Calculated properties

Q: What does PBE0-D3(BJ)//ωB97X-D3(BJ) give for the gas-phase dissociative ionization e⁻ + InH2(OSiMe3) → InH2 + OSiMe3⁺ (rearranged) + 2 e⁻ (remark: not checked against measurements)?
A: The thermodynamic energy threshold E_thr at 0 K is 9.97 eV.

Q: What does PBE0-D3(BJ)//ωB97X-D3(BJ) give for the gas-phase dissociation Hf(NMe2)2(OMe) → Hf(NMe2)2 + OCH3 (remark: not checked against measurements)?
A: The bond strength (BDE, 0 K) is 4.90 eV.

Q: What does r2SCAN give for C on O's site next to interstitial F in α-quartz SiO2 (space group P3221) (charge +1)?
A: The ⟨q_Bader⟩ over 2 Si atoms at 2.2 Å from the defect centre is 3.16 e, the ⟨q_Bader⟩ over 2 O atoms at 2.7 Å from the defect centre is -1.60 e, the Bader atomic charge at a single O site (distance to defect centre: 2.8 Å) is -1.59 e, the Bader atomic charge at a single O site (distance to defect centre: 3.0 Å) is -1.61 e, the ⟨q_Bader⟩ over 4 O atoms at 3.1 Å from the defect centre is -1.60 e and the Bader atomic charge at a single O site (distance to defect centre: 3.2 Å) is -1.59 e.

Task: estimate the harmonic transition-state theory on r²SCAN+rVV10//rev-vdW-DF2 result for the reaction O3* → O2* + O* on Rh(111) precovered with 9.9 O per nm² (1.01 nm² cell) (remark: the same calculation in rev-vdW-DF2 missed its lab check on clean surfaces' barriers; the saddle has no imaginary mode on a rigid slab; the layer rearranges into a higher form than its reference, and a lower one may exist; the search may have missed a lower arrangement of the layer; the slab's lower magnetic state isn't used).
Answer: base-10 logarithm of the reaction probability per incident gas molecule at 300 °C, if not blocked by the layer 0.0

Task: estimate the r2SCAN result for an O atom (neighbours Ga at 1.83 Å (which has 4 O), Ga at 1.84 Å (4 O), Zn at 2.06 Å (4 O)) in a-InGaZnO (In:Ga:Zn = 2:3:1) (defect-free, quenched sample 1) (remark: not checked against measurements; a learned potential made the glass).
Answer: O 1s BE shift (initial state only) vs. mean O BE of the defect-free film 0.16 eV

Task: estimate the RPBE result for Si (space group Fd-3m) (in tension along [110], other stresses relaxed).
Answer: true axial stress σt under 1% tensile strain 1.53 GPa, true axial stress σt under 2.5% tensile strain 3.70 GPa, true axial stress σt under 5% tensile strain 7.03 GPa, true axial stress σt under 7.5% tensile strain 9.95 GPa, true axial stress σt under 10% tensile strain 12.4 GPa and true axial stress σt under 12.5% tensile strain 14.5 GPa

Task: estimate the PBEsol on HSE06 geometries result for the Os_Ga defect in InGaZnO4 (space group P2/m) (Ga and Zn ordered in rows, charge +3, spin 1, about Cs symmetry, nucleus: O with 1 Os at 1.76 Å and 2 Zn at 2.15 Å, 1.76 Å from the atom with the most spin).
Answer: isotropic hyperfine parameter a for ¹⁷O -3.28 MHz, electron–nuclear dipolar coupling constant T for ¹⁷O (A∥ = A_iso + 2T) -13.9 MHz, ¹⁷O NQCC 5.88 MHz and site spin magnetisation (Voronoi-cell integration) 0.166 electrons

Task: estimate the HSE06 on r²SCAN geometries result for an O atom (bonded to 2 Ga and 1 Zn; 3.93 Å from the defect) at an O vacancy (charge +2; the missing O was bonded to 3 Ga and 1 Zn; nearest metals Ga at 2.1 Å, Ga at 2.3 Å, Ga at 2.8 Å, Zn at 2.9 Å and Ga at 3.1 Å) in amorphous GaZnO_x (Ga/Zn = 5/1) (remark: such values missed their lab check; a learned potential made the glass; includes a lasting rearrangement of the glass).
Answer: C_Q (e²qQ/h) of ¹⁷O 5.66 MHz